Simulation summary

crystal, system, method, remark, core-level Al 2p binding-energy shift (relative to the same atom without the defect) [eV]
a-Al2O3/a-In3GaZn2O8 stack, Al atom (bonded to 3 O at 1.75 to 1.81 Å and 1 In at 2.89 Å; 1.6 Å from the defect's centre; 0.3 Å into the amorphous Al2O3 from the interface) at an O vacancy (charge 0; 0.6 Å into the amorphous In3GaZn2O8 from the interface) in a stack, HSE06 ΔSCF, atoms' shifts narrowly missed their lab check; one small model of the interface; the frozen core made Al's shifts 12% off in test molecules, -0.32